Calculated properties

- MnPt$_{7}$ (I4/mmm), uniaxially strained by +0.75% along [001]: PBEsol (remark: doubtful: the k-mesh, or the interpolation on it, may be too coarse) E(ε) − E(0) 0.468 meV/atom, uniaxial stress (+ tensile, − compressive) 1.449 GPa
- VSe (P63/mmc), -1% biaxial strain in the (0001) plane: PET-OMat-S (machine-learned potential) (remark: not the ground state) E(ε) − E(0) 2.440 meV/atom, mean biaxial stress (tension positive) -2.296 GPa
- BaSr$_{2}$Ti$_{3}$O$_{9}$ (P-3m1), biaxial ε$_{∥}$ = +0.8%, (0001) plane: SevenNet-l3i5 (machine-learned potential) E(ε) − E(0) 1.635 meV/atom, mean biaxial stress (tension positive) 2.610 GPa
- Ru$_{2}$Nb$_{2}$C$_{3}$ (C2/m), biaxial ε$_{∥}$ = +2%, (010) plane: PET-OMat-S (machine-learned potential) E(ε) − E(0) 8.967 meV/atom, mean biaxial stress (tension positive) 5.777 GPa
- CdSn$_{5}$Te$_{6}$ (C2/m), biaxial ε$_{∥}$ = +1%, (001) plane: BEEF-vdW E(ε) − E(0) 1.087 meV/atom, mean biaxial stress (tension positive) 0.536 GPa
- Sn$_{2}$Ge$_{5}$Te$_{7}$ (R-3m), uniaxial ε_[0001] = +2%, ε$_{⊥}$ = 0: PET-OMAD-S (machine-learned potential) E(ε) − E(0) 2.431 meV/atom, uniaxial stress (+ tensile, − compressive) 1.417 GPa
- Cu3Ag3In2 (R-3m), -3% biaxial strain in the (10-10) plane: PBEsol (remark: doubtful) E(ε) − E(0) 13.38 meV/atom
- Co$_{2}$AlSn$_{2}$ (P-3m1), +2% equibiaxial strain in (10-10), other strain components zero: PET-OMAD-S (machine-learned potential) E(ε) − E(0) 11.27 meV/atom, mean biaxial stress (tension positive) 5.408 GPa